Calculated properties

| Crystal | Space group | Functional | Result |
|---|---|---|---|
| C18H13NO2 | P-1 | r²SCAN+rVV10 | mean electron effective mass 25.00 m_e |
| Zr13Pt2 | P-1 | DFT (r2SCAN) | volume 22.1 Å³/atom |
| Gd2Ag | I4/mmm | DFT (r2SCAN) | reflectance (450 nm) 51 %; reflectance (550 nm) 53 %; reflectance (633 nm) 50 %; reflectance (650 nm) 50 % |
| La2YAg2 | P4/mbm | DFT (r2SCAN) | field gradient Vzz (La) -4.46 ×10²¹ V/m²; field gradient's asymmetry (La) 0.12; quadrupole coupling size (La) 22.2 MHz; highest NQR line (La) 4.76 MHz; field gradient Vzz (Y) 0.83 ×10²¹ V/m²; field gradient's asymmetry (Y) 0.00 |
| Tl3BiSc2Se6 | C2/m | r²SCAN+rVV10 | electrons per atom (filled shells, Tl 6s) 1.9; band centre from the valence band top (filled shells, Tl 6s) -5.24 eV; electrons per atom (filled shells, Tl 6p) 1.0; electrons per atom (filled shells, Bi 6s) 2.0; band centre from the valence band top (filled shells, Bi 6s) -10.89 eV; electrons per atom (filled shells, Bi 6p) 2.3 |
| La6In5Sn | Immm | DFT (r2SCAN) | states at the Fermi level per eV per atom of its element (La 5d) 0.40; states at the Fermi level per eV per atom of its element (La 4f) 0.075; states at the Fermi level per eV per atom of its element (In 5s) 0.053; states at the Fermi level per eV per atom of its element (In 5p) 0.22; states at the Fermi level per eV per atom of its element (Sn 5s) 0.051; states at the Fermi level per eV per atom of its element (Sn 5p) 0.20 |
| Ta4ZnGe | P4/mcc | DFT (r2SCAN) | colour CIELAB (L*) 78; colour CIELAB (a*) -1; colour CIELAB (b*) 2; colour CIELAB (C*) 3 |
| ZnNiFe4O8 | R3m | r²SCAN+U | electrons per atom (filled shells, Zn 3d) 9.9; band centre from the valence band top (filled shells, Zn 3d) -4.91 eV; electrons per atom (filled shells, Ni 3d) 8.1; band centre from the valence band top (filled shells, Ni 3d) -3.38 eV; electrons per atom (filled shells, Fe 3d) 5.6; band centre from the valence band top (filled shells, Fe 3d) -6.08 eV |